Simulation summary

formula; symmetry; case; method; remark; result
Li2SbNbO6; Amm2; (010) surface plane, 6.6 Å film; PW91; doubtful: it includes the strain energy of another functional's geometry; γ_surf 0.1 J/m^2
HfNiSi2; Pmn21; (100) surface plane, 5.8 Å film; PBEsol; doubtful: it includes the strain energy of another functional's geometry; γ_surf 1.8 J/m^2
Ga2SeS; R3m; neutral native sulfur interstitial, 52-atom cell; HSE06; -; "theoretical largest gap near E_F 1.879 eV; theoretical electronic gap between occupied and empty levels 1.879 eV"
SnIn; C2/m; (010) surface, 6.7 Å film; r²SCAN; -; γ_surf 0.3 J/m^2
KLi2PS4; I-42m; -; LDA; -; "theoretical largest gap near E_F 2.026 eV; theoretical electronic gap between occupied and empty levels 2.026 eV"
InAlSe2; -; two-dimensional (2D) nanosheet; PBE; doubtful; ionisation energy 6.1 eV
BaSr2Zr3O9; P-3m1; -; MACE-MPA-0 (machine-learned potential); -; formation energy from the elements -3.4 eV/atom
Ga2LaYO6; R32; -; r²SCAN; -; formation energy from the elements -2.9 eV/atom
GdYPt2Bi2; R3m; -; LAK; -; highest spin magnetic moment among all atomic sites 6.779 μ_B
Zn2SSe; P3m1; neutral Zn vacancy (next to 3 S and 1 Se), under +3% of biaxial strain in the (0001) plane, 36-atom cell; B3LYP; -; "theoretical largest gap near E_F 2.253 eV; theoretical electronic gap between occupied and empty levels 0.552 eV; net μ_spin per cell 2 μ_B; highest spin magnetic moment among all atomic sites 0.218 μ_B"
TiGeSb; P4/nmm; neutral Ge interstitial, 24-atom cell; PBEsol; -; density of electronic states g(E) within roughly 0.4 eV on either side of the Fermi level 0.375 states/eV per atom
delta′-NbN; P63/mmc; (10-10) surface plane, 7.5 Å film; r²SCAN; -; "average nearest-neighbor distance ⟨d_NN⟩ 2.163 Å; geometric slab thickness excluding atomic radii 6.295 Å; minimum interatomic distance 2.111 Å"